r2SCAN predicts that V_O + H near the interface of a-SiO₂ on a-InGaZnO₄ (model 2) (z = 6.4 Å into amorphous InGaZnO₄, with z = 0 at interface 2) (remark: one site in one model; includes a wider rearrangement of the stack; a lower structure may be missing; the passivant doesn't stay bonded at the defect; not checked against measurements) has a binding energy (positive if bound) relative to interstitial H 5.0 Å into the amorphous InGaZnO4 (Fermi level at the VBM of amorphous InGaZnO4) of 0.00 eV, a binding energy (positive if bound) relative to interstitial H 5.0 Å into the amorphous InGaZnO4 (Fermi level at mid-gap of amorphous InGaZnO4) of 0.00 eV and a binding energy (positive if bound) relative to interstitial H 5.0 Å into the amorphous InGaZnO4 (Fermi level at the CBM of amorphous InGaZnO4) of 0.00 eV.